{"compound": "zinc blende CSi", "system": "Ni_{Si} defect, defect charge +2, carrier-phonon scattering not included", "method": "r2SCAN + T-matrix and Boltzmann transport", "remark": "this method missed its lab check on dopants that give free carriers; the defect's scattering is probably a little low; may not be converged in the phonon mesh", "lattice contribution to the thermal conductivity at 300 K with 1 × 10¹⁷ defects per cm³ [W m⁻¹ K⁻¹]": 504, "κph (T = 300 K, n_def = 1 × 10¹⁸ cm⁻³) [W m⁻¹ K⁻¹]": 492, "κ_lat(300 K) at a defect concentration of 1×10¹⁹ cm⁻³ [W m⁻¹ K⁻¹]": 420, "κL at 300 K with 1 × 10²⁰ defects/cm³ [W m⁻¹ K⁻¹]": 250, "300 K lattice thermal conductivity at a defect density of 1E21 cm-3 [W m⁻¹ K⁻¹]": 110}
{"compound": "wurtzite AlN", "space_group": "#186", "system": "Sb_{Al} defect, neutral defect, directionally averaged", "method": "PBEsol (partly with r2SCAN force constants) + T-matrix and Boltzmann transport", "remark": "the same calculation in r2SCAN missed its lab check", "lattice contribution to the thermal conductivity at 300 K with 1 × 10¹⁷ defects per cm³ [W m⁻¹ K⁻¹]": 310, "κph (T = 300 K, n_def = 1 × 10¹⁸ cm⁻³) [W m⁻¹ K⁻¹]": 291, "κ_lat(300 K) at a defect concentration of 1×10¹⁹ cm⁻³ [W m⁻¹ K⁻¹]": 219, "κL at 300 K with 1 × 10²⁰ defects/cm³ [W m⁻¹ K⁻¹]": 92.3, "300 K lattice thermal conductivity at a defect density of 1E21 cm-3 [W m⁻¹ K⁻¹]": 23.5}
{"compound": "rhombohedral GaInO4Zn", "space_group": "#160", "system": "La_{In} defect, direction-averaged, ordered cell, neutral charge state", "method": "r2SCAN + T-matrix and Boltzmann transport", "remark": "this method missed its lab check; the real, disordered material conducts heat much less well", "lattice contribution to the thermal conductivity at 300 K with 1 × 10¹⁷ defects per cm³ [W m⁻¹ K⁻¹]": 24.8, "κph (T = 300 K, n_def = 1 × 10¹⁸ cm⁻³) [W m⁻¹ K⁻¹]": 24.7, "κ_lat(300 K) at a defect concentration of 1×10¹⁹ cm⁻³ [W m⁻¹ K⁻¹]": 24.3, "κL at 300 K with 1 × 10²⁰ defects/cm³ [W m⁻¹ K⁻¹]": 22.0, "300 K lattice thermal conductivity at a defect density of 1E21 cm-3 [W m⁻¹ K⁻¹]": 15.0}
{"compound": "diamond (C)", "system": "Se_{C} defect, charge state 0, 1×10²⁰ defects per cm³", "method": "r2SCAN + T-matrix and Boltzmann transport", "remark": "this method missed its lab check", "κ_lat at 300 K with boundary scattering (L = 20 nm) [W m⁻¹ K⁻¹]": 56.4, "κ_lat at 300 K with boundary scattering (L = 100 nm) [W m⁻¹ K⁻¹]": 129, "κ_lat at 300 K with boundary scattering (L = 1000 nm) [W m⁻¹ K⁻¹]": 203}